{"formula": "Li2TlI3", "sg": "P-4m2", "case": "at 4 GPa", "xc": "PBEsol+D3(BJ)", "volume [Å³ per atom]": 27.6}
{"formula": "Sn2CuCo", "sg": "P-3m1", "xc": "SOGGA", "volume [Å³ per atom]": 17.1}
{"formula": "AsNbO4", "sg": "Cmc2_1", "xc": "B3LYP", "volume [Å³ per atom]": 13.6}
{"formula": "HfRuRhGa", "sg": "F-43m", "case": "+1.5% biaxial strain in the (001) plane", "xc": "PET-OMat-S (machine-learned potential)", "volume [Å³ per atom]": 15.7}